According to rev-vdW-DF2//r2SCAN+rVV10, SiMe2(NMe2)2 adsorbed on hydroxylated monoclinic ZrO2(-111), with 4.5 bridging OH per nm² (intact molecule, surface coverage 0.75 nm^-2) (remark: not checked against measurements; a bond of the surface opens) has a binding energy to the surface (negative if bound) of -1.08 eV.
At the r2SCAN+rVV10//rev-vdW-DF2 level, NH3 on Al/Rh-terminated RhAl(110) (remark: the same calculation in rev-vdW-DF2 missed its lab check) shows a ΔE_ads (negative for stable adsorption) of -1.01 eV.
At the optB88-vdW//rev-vdW-DF2 level, the MoOI4–MoSi2(110) adsorption system (tetragonal substrate, molybdenum/silicon surface termination) (remark: the same calculation in rev-vdW-DF2 missed its lab check) shows a ΔE_ads (negative for stable adsorption) of -6.41 eV and a reaction energy to form it from solid molybdenum and gaseous HI, H2O and H2 of -7.74 eV.
According to RPBE-D3//r2SCAN+rVV10, HF-adsorbed α-cristobalite SiO2 (101) surface, 4.9 single silanol groups/nm² (intact molecule, surface coverage 0.61 nm^-2) (remark: the same calculation in r2SCAN+rVV10 missed its lab check) has a binding energy to the surface (negative if bound) of -0.53 eV.
According to ωB97M-V//r2SCAN+rVV10, pyridine adsorbed on amorphous Al2O3 with 7.2 OH per nm² (coverage 0.90 per nm², intact) (remark: not checked against measurements; one small patch, and a learned potential made the glass; the surface is metastable, as it has a lower form) has a binding energy to the surface (negative if bound) of -1.48 eV.
At the rev-vdW-DF2 level, chd adsorbed on Si-terminated C49-TiSi2(021) (axes a < c < b) (chd: 1,3-cyclohexadiene) (remark: this method missed its lab check) shows a ΔE_ads (negative for stable adsorption) of -1.38 eV and a formation energy relative to CH4(g) and H2(g) of 5.17 eV.
At the r2SCAN+rVV10 level, ZnEt2 adsorbed on Ge(100)-(2×1), with one Cl on each dimer atom (intact molecule, surface coverage 0.78 nm^-2) (remark: not checked against measurements; at best metastable, as a reacted form is lower in r2SCAN+rVV10) shows a binding energy to the surface (negative if bound) of -0.44 eV.
According to rev-vdW-DF2//r2SCAN+rVV10, RuCp2 adsorbed on 4H-SiC(0001), with one H on each top Si atom (coverage 1.02 per nm², intact) (remark: not checked against measurements) has a binding energy to the surface (negative if bound) of -0.35 eV.
At the HSE06-D3//r2SCAN+rVV10 level, hexafluorobutadiene adsorbed on fluorinated wurtzite ZnO(10-10), with 11.9 F per nm² (coverage 0.75 per nm², intact) (remark: not checked against measurements; the surface is metastable, as it has a lower form; a bond of the surface opens) shows a binding energy to the surface (negative if bound) of -0.54 eV.
According to r2SCAN+rVV10//rev-vdW-DF2, CO adsorbed at the Ni-terminated (100) face of δ-Ni2Si, with axes b < a < c (remark: the same calculation in rev-vdW-DF2 missed its lab check) has a ΔE_ads (negative for stable adsorption) of -2.01 eV and a formation energy taking CH4(g), H2O(g) and H2(g) as reference states of 1.06 eV.
According to RPA+rSE@PBEsol//r2SCAN+rVV10, bare m-HfO2(001) with adsorbed H2S (intact molecule, surface coverage 0.95 nm^-2) (remark: not checked against measurements; the surface is metastable, as it has a lower form; at best metastable, as a reacted form is lower in r2SCAN+rVV10) has a binding energy to the surface (negative if bound) of -1.07 eV.
According to RPBE-D3//r2SCAN+rVV10, OH adsorbed on bare rutile TiO2(110) (coverage 0.87 per nm², intact) (remark: not checked against measurements; a self-trapped state could be lower; the gap nearly closes, so it's sensitive to the cell and method; depends on the slab's thickness; a bond of the surface opens) has a binding energy to the surface (negative if bound) of -1.46 eV.
According to r2SCAN+rVV10, the ZrCl4 adsorption complex on clean Pd(111) (intact molecule, surface coverage 0.95 nm^-2) (remark: this method missed its lab check) has a binding energy to the surface (negative if bound) of -2.39 eV.
According to RPBE-D3//r2SCAN+rVV10, H2S adsorbed on hydroxylated bixbyite Y2O3(111), with 3.1 bridging OH per nm² (coverage 0.52 per nm², intact) (remark: not checked against measurements; at best metastable, as a reacted form is lower in r2SCAN+rVV10) has a binding energy to the surface (negative if bound) of -0.59 eV.
At the CCSD(T)-corrected RPA+rSE//r2SCAN+rVV10 level, SiH3(NMe2) adsorbed on Si(100)-(2×1), with one Cl on each dimer atom (intact molecule, surface coverage 0.85 nm^-2) (remark: not checked against measurements) shows a binding energy to the surface (negative if bound) of -0.33 eV.
At the optB88-vdW//rev-vdW-DF2 level, O2 adsorbed on Si-terminated NiSi2(111) (remark: the same calculation in rev-vdW-DF2 missed its lab check; some starts fell apart, so it may be short-lived) shows a ΔE_ads (negative for stable adsorption) of -2.05 eV and a formation energy relative to H2O(g) and H2(g) of 2.72 eV.
According to vdW-DF2, clean TiN(100) with adsorbed Cr(CO)6 (intact molecule, surface coverage 0.86 nm^-2) (remark: the same calculation in r2SCAN+rVV10 missed its lab check) has a binding energy to the surface (negative if bound) of -0.91 eV.
According to vdW-DF2, tricarbonyl(2,3-dimethylbutadiene)ruthenium adsorbed on W(110), with half a layer of O in threefold hollows (2×1) (coverage 0.88 per nm², intact) (remark: not checked against measurements; at best metastable, as a reacted form is lower in r2SCAN+rVV10) has a binding energy to the surface (negative if bound) of 0.15 eV.
At the HSE06-D3//r2SCAN+rVV10 level, EtOH adsorbed on bare α-MoO3(010) (intact molecule, surface coverage 0.77 nm^-2) shows a binding energy to the surface (negative if bound) of -0.32 eV.
According to rev-vdW-DF2, Hf(OtBu)4 adsorbed on bare Cu(111) (intact molecule, surface coverage 0.67 nm^-2) (remark: the same calculation in r2SCAN+rVV10 missed its lab check) has a binding energy to the surface (negative if bound) of -0.95 eV.
At the RPBE-D3//r2SCAN+rVV10 level, Hf(NMe2)4 adsorbed on a free monolayer of WSe2 (intact molecule, surface coverage 0.66 nm^-2) (remark: not checked against measurements) shows a binding energy to the surface (negative if bound) of -0.89 eV.
At the vdW-DF2 level, SiH2Cl2 adsorbed on clean cubic TaN(100) (distorted) (intact molecule, surface coverage 0.65 nm^-2) (remark: the same calculation in r2SCAN+rVV10 missed its lab check; the thin slab distorts; the surface is metastable, as it has a lower form; at best metastable, as a reacted form is lower in r2SCAN+rVV10) shows a binding energy to the surface (negative if bound) of -1.91 eV.
According to RPBE//rev-vdW-DF2, C6H6 adsorbed on the Co (0001) facet (remark: the same calculation in rev-vdW-DF2 missed its lab check) has a ΔE_ads (negative for stable adsorption) of 0.24 eV and a formation energy relative to CH4(g) and H2(g) of 7.24 eV.
According to rev-vdW-DF2//r2SCAN+rVV10, HfCp(NMe2)3 adsorbed on bare bixbyite In2O3(111) (coverage 0.56 per nm², intact) (remark: not checked against measurements) has a binding energy to the surface (negative if bound) of -1.99 eV.